Computed values

Q: What does r²SCAN+rVV10 give for monoclinic zirconium triselenide (P21/m)?
A: The mean Bader charge (Zr) is 1.97 e and the mean Bader charge (Se) is -0.66 e.